Calculated properties

Within r²SCAN, SnCdP2S6 [P-31c] is found to have an average volume per atom of 24.5 Å3/atom.

Li3Sr4PdP2 [R3m] was studied in r²SCAN, where its calculated energy band gap equals 0.00 eV.

Within GGA-PBE, the cesium barium nickel arsenide CsBaNi4As4 [P4/mmm] is found to have a formation energy from the elements of -0.52 eV/atom.

Within VASP (PBEsol), beryllium-doped GaAs (10^19 cm⁻³) codoped with tellurium (10^18.2 cm⁻³) and grown at T = 600 °C with anion share 0.55 is found to have a log₁₀ of the hole density in cm⁻³ of 18.93, a log₁₀(solubility/cm⁻³) of 20.54 and a chemical potential excess over saturation of -0.323 eV.